* Mg₂Zn₆S₇Se in Cm, #8: r²SCAN theoretical widest gap near the Fermi level 2.595 eV, theoretical gap between filled and empty levels 2.595 eV
* BaPbF₆ in R3̄m, #166, neutral point defect Hᵢ, 24-atom cell, from the pure elements: PBEsol+D3(BJ) (remark: doubtful: it includes the strain energy of another functional's geometry) formation energy -0.35 eV
* RuCoCu in P3̄m1, #164: SevenNet-0 (machine-learned potential) volume 12.4 Å³ per atom
* Pd₄Ag₅(001) slab in I4/mmm, #139, 4.0 Å film: HSE12s (remark: doubtful) density of states within about 0.2 eV of the Fermi level 0.282 states/eV per atom
* CdZn₄O₅(100) slab in I4̄, #82, 11.0 Å film: GGA-PBEsol electron affinity 5.23 eV
* FeNi4Zn3 in P4/mmm: DFT-LDA density of states within about 0.4 eV of the Fermi level 0.589 states/eV per atom, spin polarisation near the Fermi level -13.58 %, largest spin moment on one atom 2.323 μB
* Sc₄AgZn₂Al(101̄0) slab in R3̄m, #166, 5.5 Å film: HSE (remark: doubtful: it includes the strain energy of another functional's geometry) surface energy 1.47 J/m²
* MgZnSe₂(010) slab in Pmc2₁, #26, 14.2 Å film: PET-MAD-S 1.6 (machine-learned potential) surface energy 0.53 J/m²